Computed values

formula & case & theory & remark & lower end of the estimated range of log10 of the oxidised Ru versus SiO2 uptake-rate ratio at 250 °C & lower end of the estimated range of log10 of the oxidised Ru versus SiO2 uptake-rate ratio at 400 °C & lower end of the estimated range of log10 of the oxidised Ru versus SiO2 uptake-rate ratio at 550 °C & upper limit of the common logarithm of the ratio of the uptake rate on oxidized ruthenium to that on SiO2 at 250 °C & upper limit of the common logarithm of the ratio of the uptake rate on oxidized ruthenium to that on SiO2 at 400 °C & upper limit of the common logarithm of the ratio of the uptake rate on oxidized ruthenium to that on SiO2 at 550 °C \\
\hline
disordered RuO2 on Ru(0001) with 3.8 OH nm⁻², a model of ruthenium's native oxide, versus a-SiO2 with 4.1 OH nm⁻² & initial uptake of MoO2Br2 with no inhibitor, at 10 Pa precursor & transition-state theory on rev-vdW-DF2//r2SCAN+rVV10 (no better than guessing on published processes) & this method missed its lab check on sticking probabilities; first steps on ideal surfaces, not a film's selectivity; one patch of a glass that a learned potential made; the limits are for a further step that takes 1 s or no time; the slab has a lower form; this approach missed its lab check on selectivity & 3.3 & 3.6 & 3.5 & 6.5 & 6.0 & 5.5 \\